DFT results

According to DD-r2SCAN, Ta_Ge in argutite (GeO2) (most favourable atomic arrangement for each defect charge) (remark: not checked against measurements) has a donor level (+/0) above Ev of 4.25 eV, a linear pressure coefficient of ε(+1/0) − E_VBM of 5 meV/GPa and a d[EC − ε(+1/0)]/dP of 47 meV/GPa.

According to DD-RSH-CAM, Pt_Ge in cristobalite-like GeSe2 in I-42d (remark: spin-orbit coupling matters here, and is left out; less sure for a partly filled d or f shell; a charge may not be stable) has a transition level (3−/4−) above Ev of 2.78 eV and a transition level (3−/4−) below Ec of 0.08 eV.